Simulation summary

Q: What does GGA-PBEsol give for Pd5Cd (space group P2/m) (remark: doubtful: it relaxed to a cell whose proportions differ from the given one's by over 8%)?
A: The density of states within about 0.4 eV of the Fermi energy is 1.049 states/eV per atom and the Γ-point frequency of the computational cell's topmost phonon branch is 221.6 cm-1.

Task: estimate the r²SCAN result for Ba2RuTlO6 (space group Fm-3m) (remark: not the ground state).
Answer: maximum spin magnetic moment on a single atom 1.777 μB